compound & space group & case & theory & remark & result \\
\hline
HfO2/Si(001) interface with As substituting the Si of a dangling bond backed by two Si and one O & - & 0.5 Å deep in Si, interface 1, top HfO2/Si(001) interface & TASK & one site in one model; the same calculation in HSE06 missed its lab check & transition level above valence band of Si (0/-2) 0.61 eV \\
4H-SiC & P63mc & Ga on Si's site next to vanadium (V, which isn't a vacancy) on Si's site, in its lowest form at each charge & DFT-r2SCAN & the pair may not be bound; not checked against measurements & relaxation volume (charge -2, Fermi level at the valence band top) 10.7 Å³; relaxation volume (charge -2, Fermi level at the conduction band bottom) 9.9 Å³; slope of the formation energy with tensile biaxial strain in the (001) plane (charge -2, Fermi level at the valence band top) -254 meV/%; slope of the formation energy with tensile strain under uniaxial stress along [100] (charge -2, Fermi level at the valence band top) -102 meV/% \\
bare (0001) β-Si3N4 & - & C atom (in CH3; bonded to 3 H, and to Si of the surface) of reacted SiHMe3 (split into C2H7Si (on N and Si) and CH3 (on Si)), 0.67 nm⁻² coverage & r²SCAN on r²SCAN+rVV10 geometries & the surface is metastable, as it has a lower form; other products may be lower & Bader charge of C (ground state) -0.80 e; Bader charge of C (with the core hole, counting its charge) -1.46 e; adsorbate's gain of Bader electrons with the core hole (which overstates the charge transfer) 0.25 \\
low quartz (SiO2) & - & Sn–Na complex (Sn_Si–Na_i), charge 0, spin 1/2, about C1 symmetry, nucleus: O with 1 Si at 1.59 Å and 1 Sn at 1.99 Å, 1.99 Å from the atom with the most spin & DD-PBE0 on HSE06 geometries & - & isotropic ¹⁷O hyperfine coupling a -106 MHz; axial ¹⁷O hyperfine coupling b (A∥ = a + 2b) -27.3 MHz; quadrupole coupling eQVzz/h of ¹⁷O 4.12 MHz; net spin on the atom (in its Voronoi cell) 0.161 electrons \\
the reaction H2* → 2 H* on Al-terminated Al3Ta(110) precovered with 8.6 CH3 per nm² & - & 1.4 nm² cell & optB88-vdW//rev-vdW-DF2 & the same calculation in rev-vdW-DF2 missed its lab check on clean surfaces' barriers; the layer has a lower arrangement that the search missed; the saddle is mainly another motion than the bond's breaking; it binds differently on the clean surface & energy of the transition state less that on the clean surface, both relative to the gas -0.38 eV \\
cubic Sc2O3 & Ia-3 & Mg on Sc's site next to a vacancy of O, in its lowest form at each charge & DFT-HSE06 & not checked against measurements & transition level above valence band (0/-1) 4.66 eV; pressure coefficient of the transition level's height above the valence band (0/-1) 5 meV/GPa; pressure coefficient of the transition level's depth below the conduction band (0/-1) 3 meV/GPa \\
wurtzite AlN & - & Mg–Mg complex (Mg_Al–Mg_Al), charge +1, spin 3/2, about C1 symmetry, nucleus: Al with 4 N at 1.86 to 1.91 Å, 3.74 Å from the atom with the most spin & DFT-HSE06 & the isotropic part lacks core polarization & principal ²⁷Al hyperfine value (smallest in size) -9.38 MHz; principal ²⁷Al hyperfine value (middle in size) -11.1 MHz; principal ²⁷Al hyperfine value (largest in size) -11.4 MHz \\
amorphous Ga2O3 & - & Ga atom (bonded to 5 O; 2.81 Å from the defect) at an O vacancy holding one H (charge -1; as H on metal; the missing O was bonded to 3 Ga; nearest metals Ga at 1.4 Å, Ga at 1.7 Å, Ga at 2.1 Å, Ga at 3.1 Å and Ga at 3.5 Å) & DFT-r2SCAN & such values missed their lab check; a learned potential made the glass; metals trap two of the electrons & quadrupole coupling C_Q of ⁷¹Ga 20.2 MHz; field-gradient asymmetry η 0.82 \\
Ga-Zn-O in the amorphous phase (Ga:Zn at. ratio 1:1) & - & Ga atom (bonded to 4 O at 1.82 to 1.88 Å) (the higher in coupling of 2 such), defect-free quenched configuration #7 & DFT-r2SCAN & such values missed their lab check; a learned potential made the glass & quadrupole coupling C_Q of ⁷¹Ga 24.5 MHz; field-gradient asymmetry η 0.31 \\
clean (-111)-oriented monoclinic ZrO2 surface & - & surface Zr atom (bonded to 6 O, and to F of the adsorbate; 1.1 Å below the adsorbate-free surface's top heavy atom; one of 2 alike) beside intact adsorbed hexafluorobutadiene, 0.75 nm⁻² coverage & HSE06 ΔSCF on r²SCAN+rVV10 geometries & its lab check passed, but had no case like this; at best metastable, as a reacted form is lower; less sure for a transition metal in a compound & core-level Zr 3d5/2 binding-energy shift (relative to the substrate's own line) 0.17 eV \\
hydroxylated monoclinic HfO2(-111) with terminal and bridging OH densities of 2.3 and 2.3 nm⁻² respectively & - & band of the Hf-O stretch of OH bonded to Hf and Ru (one mode per cell) at the reacting site after the step O-H* + Ru(EtCp)(dmpd) → O-Ru(EtCp)* + Hdmpd (dmpd = 2,4-dimethylpentadienyl), 1.3 nm² per periodic cell & rev-vdW-DF2 & the product may have lower forms & mean length of the stretching bonds 2.090 Å \\
aqueous [La(C6H4O2)(OH)(H2O)4] & - & distorted pentagonal bipyramidal, singlet, ligand bound by 2 phenolic O; ligand, in any protonation state: catecholate & B3LYP-D4/C-PCM with no outer waters & - & shortest bond length from La to the ligand's phenolic O 2.463 Å; longest bond length from La to the ligand's phenolic O 2.472 Å; bond length from La to hydroxide 2.315 Å; shortest bond length from La to water 2.688 Å; longest bond length from La to water 2.738 Å \\
gas-phase insertion reaction of SiHCl with TiF4 giving Ti(SiHClF)F3 & - & - & PBE0-D3(BJ)//ωB97X-D3(BJ) & the same calculation in ωB97M-V missed its lab check on transition metals' reaction enthalpies & reaction enthalpy at 298 K -131.7 kJ/mol \\
scission of surface-bound CHCHC into surface-bound CHC and CH on the Si/Ti termination of Ti5Si3(0001) & - & - & harmonic transition-state theory on rev-vdW-DF2 & this method missed its lab check on barriers; the program warned about an electronic state & log10 of the forward rate constant in s⁻¹ (200 °C) 0.9; log10 of the forward rate constant in s⁻¹ (300 °C) 3.0; log10 of the forward rate constant in s⁻¹ (400 °C) 4.5; log10 of the backward rate constant in s⁻¹ (300 °C, per site at unit coverages) -5.8 \\
Ru(0001)-(2×2) with 0.25 ML of O in hcp sites & - & C atom (bonded to H, 2 C and Ru; one of 4 alike) of intact adsorbed tricarbonyl(1,3-cyclohexadiene)ruthenium, 0.99 nm⁻² coverage & r²SCAN ΔSCF on r²SCAN+rVV10 geometries & not checked against measurements & core-level C 1s binding-energy shift (relative to C bonded to H, 2 C and Ru in gaseous Ru(chd)(CO)3, a mean over 4 such atoms, after adding the adsorbate-free surface's work function) -1.39 eV; initial-state part of the C 1s shift (relative to C bonded to H, 2 C and Ru in gaseous Ru(chd)(CO)3, a mean over 4 such atoms, after adding the adsorbate-free surface's work function) 0.76 eV; final-state (screening) part of the C 1s shift (relative to C bonded to H, 2 C and Ru in gaseous Ru(chd)(CO)3, a mean over 4 such atoms, after adding the adsorbate-free surface's work function) -2.15 eV \\
the aqueous cleavage of the Si-O bond of Si(OH)-O at a bridgehead of the cage Si(OSiH2O)3SiH (a cluster model of SiO2) by water (helped by H3PO4) & - & 3 further explicit waters, etchant at 1 mol/L, associative path & r²SCAN-D4/SMD//B3LYP-D4 & this method missed its lab check & Gibbs energy of the reactant complex relative to the separated reactants (25 °C) 16.8 kJ/mol; Gibbs energy of the first transition state relative to the separated reactants (Si-O forms and H transfer, 25 °C) 75.0 kJ/mol; Gibbs energy of the intermediate relative to the separated reactants (adduct, 25 °C) 75.1 kJ/mol; Gibbs energy of the second transition state relative to the separated reactants (Si-O breaks and H transfer, 25 °C) 74.2 kJ/mol; Gibbs energy of the product complex relative to the separated reactants (25 °C) 18.0 kJ/mol \\
ferroelectric TaLiO3 & - & interstitial Pd (Pd_i) & DFT-HSE06 & a lower state may be missing; a charge may not be stable; the guest may have taken a host atom's site; this method missed its lab check on levels & emission width at 300 K (electron capture at charge +3) 0.82 eV \\
NbSi2 & #180 & H at a vacancy trap on the Nb sublattice, H adjacent to 2 Si and 1 Nb & PBEsol on rescaled r²SCAN geometries & not checked against measurements & binding energy of interstitial H to the vacancy (positive if they attract, without zero-point energy) 0.47 eV; binding energy of interstitial H to the vacancy (positive if they attract, with zero-point energy from r2SCAN) 0.48 eV \\
a regular Si-O bond near the interface of Si4O5N2 on Si(001) & - & 1.3 Å into the Si from interface 2, total charge 0, reaction: Si-O + H2 → Si-H + H-O & DFT-HSE06 & one path at one site in one model; not checked against measurements & forward barrier 1.19 eV; reverse barrier 1.14 eV; reaction energy (final less initial state) 0.05 eV \\
Si(111) with one Cl bonded to every outermost Si atom & - & etch step F(g) → F (on the site's own Si), with none of the surface's bonds parted (the first reaction of F• near the Si-Si back bond of (*Si)3SiCl), 1.15 nm² slab cell & RPBE//r²SCAN+rVV10 & r2SCAN+rVV10 missed its lab check on barriers; another bond may react more easily; its electronic state is in doubt; semilocal DFT tends to lower or remove radicals' barriers; the etchant has already bound at the start; the saddle may be that of another motion & activation barrier (from the start of the path) 0.28 eV; transition-state energy (relative to the separated reactants) -2.22 eV \\
(Zn, Zr) co-doped layered hexagonal GaN with 16.7% Zn and 16.7% Zr on the cation sites, layers held flat & - & wz (0001) in-plane lattice, ε_∥ = 0%, 1 SQS, Ga32Zn8Zr8N48 & r²SCAN+rVV10 & - & mean Bader charge of Ga 1.68 e; mean Bader charge of Zn 1.11 e; mean Bader charge of Zr 2.31 e; mean Bader charge of N -1.69 e \\
amorphous In-Zn oxide (In:Zn = 2:1) & - & In atom (with a share of the trapped electrons; neighbours O at 2.12, 2.13, 2.22 and 2.25 Å; nearest metal In at 2.85 Å; 1.96 Å from the defect) at an O vacancy (charge 0; the missing O was bonded to 3 In and 1 Zn; nearest metals In at 2.0 Å, In at 2.1 Å, In at 2.5 Å, Zn at 2.8 Å and In at 3.0 Å) & DFT-r2SCAN & a learned potential made the glass; it may ionize in a larger cell & gain of s electrons in the atom's sphere (relative to the same atom without the defect) 0.09 \\
In2O3 (bixbyite), (111) surface, no adsorbates & - & ligand transfer O* + CF4 → O-CF3* + F*, which hands F to a top In atom (originally bonded to 5 O), 1.78 nm² slab cell & rev-vdW-DF2//r²SCAN+rVV10 & not checked against measurements & adsorption energy before reaction (negative if bound) -0.21 eV \\
ZrHfO4 & #7 & Sc–Y complex (Sc_Hf–Y_Hf), polar orthorhombic phase, Hf and Zr in alternate (001) planes, charge -1, spin 1/2, about C1 symmetry, nucleus: O with 2 Zr at 2.05 to 2.17 Å and 1 Hf at 2.16 Å, 2.82 Å from the atom with the most spin & DFT-HSE06 & this charge is never the stable one & isotropic ¹⁷O hyperfine coupling a -3.50 MHz; axial ¹⁷O hyperfine coupling b (A∥ = a + 2b) -2.55 MHz; quadrupole coupling eQVzz/h of ¹⁷O 1.96 MHz; field-gradient asymmetry η 0.73; net spin on the atom (in its Voronoi cell) 0.013 electrons; net s spin on the atom (in its PAW sphere) 0.001 electrons \\